Ga<sub>2</sub>TeS<sub>4</sub> (I4/m) | GW (G0W0 from r2SCAN) | calculated band gap E<sub>g</sub> 2.90 eV
KMgHgCl<sub>5</sub> (C2/c) | r2SCAN+rVV10 | calculated band gap E<sub>g</sub> 3.17 eV